Calculated properties

At the RPBE ΔSCF on r2SCAN+rVV10 geometries level, a C atom (in C2H4; bonded to 3 H and C) of reacted GaEt3 (split into C2H5Ga (on Ta), C2H5 (on Ta), C2H4 (on Ta) and H (on Ta)) on pristine Ta(110) (at a coverage of 0.81/nm²) (remark: its lab check passed, but had no case like this; other products may be lower) shows a C 1s core-level binding energy relative to E_F (calibrated against one experimental peak) of 285.01 eV.
According to HSE06 ΔSCF on r2SCAN+rVV10 geometries, a C atom (bonded to 3 H and N; the higher in binding energy of 2 such) of intact adsorbed SiMe3(NMe2) on bare 4H-SiC(11-20) (coverage 0.93 per nm²) (remark: its lab check passed, but had no case like this; at best metastable, as a reacted form is lower) has a C 1s binding energy (referenced to the vacuum level of the adsorbate-free surface, calibrated to one measured line) of 291.33 eV and a binding energy offset of the carbon 1s photoemission peak from the substrate's own peak of 3.44 eV.
At the r2SCAN ΔSCF on r2SCAN+rVV10 geometries level, a C atom (in C3H8O2V; bonded to H, O and 2 C) of the adsorbed product of the step O-VO(OiPr)2* → O-VHO(OiPr)* + Me2C=O (earlier: VO(OiPr)3 binds at O-H and loses OiPr as iPrOH) on α-cristobalite SiO2(101) with 4.9 single silanols per nm² (coverage 0.61 per nm²) (remark: its lab check passed, but had no case like this; the product may have lower forms) shows a C 1s binding energy (referenced to the vacuum level of the adsorbate-free surface, calibrated to one measured line) of 292.18 eV.
According to HSE06 ΔSCF on r2SCAN+rVV10 geometries, a C atom (bonded to 3 H and C) of intact adsorbed MeCHO on amorphous Si2N2O slab with 1.7 NH2/nm², 3.4 OH/nm² and 3.4 NH/nm² on its surface (at a coverage of 0.85/nm²) (remark: its lab check passed, but had no case like this; one small patch, and a learned potential made the glass; the surface is metastable, as it has a lower form; at best metastable, as a reacted form is lower) has a C 1s binding energy (referenced to the vacuum level of the adsorbate-free surface, calibrated to one measured line) of 290.22 eV.
At the r2SCAN ΔSCF on r2SCAN+rVV10 geometries level, a C atom (in C9H17N2Zr; bonded to 3 H and N; one of 4 alike) of the adsorbed product of the step N-H* + ZrCp(NMe2)3 → N-Zr(C5H5)(NMe2)2* + HNMe2 on AlN(10-10) with one NH2 on each surface Al atom and one H on each surface N atom (at a coverage of 1.08/nm²) (remark: its lab check passed, but had no case like this; the product may have lower forms) shows a C 1s binding energy (referenced to the vacuum level of the adsorbate-free surface, calibrated to one measured line) of 289.43 eV.
At the HSE06 ΔSCF on r2SCAN+rVV10 geometries level, a C atom (in C2H5S; bonded to 2 H, C and S) of reacted EtSH (split into C2H5S (on Si) and H (on Si)) on bare Si(111), with adatoms and rest atoms (2×2) (coverage 0.65 per nm²) (remark: its lab check passed, but had no case like this; the real surface's full reconstruction is left out; other products may be lower) shows a C 1s binding energy (referenced to the vacuum level of the adsorbate-free surface, calibrated to one measured line) of 289.88 eV.
According to PBEsol ΔSCF on r2SCAN+rVV10 geometries, a C atom (in C3H9Si; bonded to 3 H and Si; one of 3 alike) of reacted SiMe3Cl (split into C3H9Si (on O) and Cl (on Zr)) on hydroxylated monoclinic ZrO2(001), with 7.5 bridging OH per nm² (coverage 0.93 per nm²) (remark: its lab check passed, but had no case like this; other products may be lower) has a C 1s binding energy (referenced to the vacuum level of the adsorbate-free surface, calibrated to one measured line) of 288.77 eV.
At the r2SCAN ΔSCF on r2SCAN+rVV10 geometries level, a C atom (bonded to H and 2 C, and to Mo of the surface; C-C 1.46 to 1.47 Å, C-surface Mo 2.45 Å) of intact adsorbed (benzene)(1,3-cyclohexadiene)ruthenium on pristine Mo(110) (at a coverage of 0.89/nm²) (remark: its lab check passed, but had no case like this; partly dissociated, with a bond stretched by over 18%) shows a C 1s core-level binding energy relative to E_F (calibrated against one experimental peak) of 284.42 eV.
According to PBEsol ΔSCF on r2SCAN+rVV10 geometries, a C atom (in a molecule with no bond to the surface; bonded to H, 2 C and Ru; C-C 1.41 to 1.42 Å, C-Ru 2.21 Å; one of 6 alike) of intact adsorbed (benzene)(1,3-cyclohexadiene)ruthenium on hydroxylated α-Al2O3(0001) surface with 15.3 bridging OH groups per nm² (at a coverage of 0.73/nm²) (remark: its lab check passed, but had no case like this) has a C 1s binding energy (referenced to the vacuum level of the adsorbate-free surface, calibrated to one measured line) of 289.47 eV.
At the PBEsol ΔSCF on r2SCAN+rVV10 geometries level, a C atom (bonded to 3 H and C) of intact adsorbed acetic acid on hydroxylated hexagonal La2O3(0001), with 10.0 OH per nm² (coverage 0.83 per nm²) (remark: its lab check passed, but had no case like this; one of several forms of this termination; the surface is metastable, as it has a lower form; at best metastable, as a reacted form is lower; a bond of the surface opens; a little less sure, as it converged slowly) shows a C 1s binding energy (referenced to the vacuum level of the adsorbate-free surface, calibrated to one measured line) of 288.92 eV.
According to r2SCAN ΔSCF on r2SCAN+rVV10 geometries, a C atom (in C4F5; bonded to 2 C and F) of reacted hexafluorobutadiene (split into C4F5 (on Hf and O) and F (on Hf)) on fluorinated monoclinic HfO2(001) surface with 7.6 bridging F atoms per nm² (at a coverage of 0.95/nm²) (remark: its lab check passed, but had no case like this; one of several forms of this termination; the surface is metastable, as it has a lower form; other products may be lower) has a C 1s binding energy (referenced to the vacuum level of the adsorbate-free surface, calibrated to one measured line) of 293.29 eV.
At the HSE06 ΔSCF on r2SCAN+rVV10 geometries level, a C atom (bonded to 2 C and N) of intact adsorbed aniline on wurtzite ZnO(10-10) bearing 11.9 F per nm² after fluorination (at a coverage of 0.75/nm²) (remark: its lab check passed, but had no case like this; the surface is metastable, as it has a lower form; a bond of the surface opens) shows a C 1s binding energy (referenced to the vacuum level of the adsorbate-free surface, calibrated to one measured line) of 292.37 eV.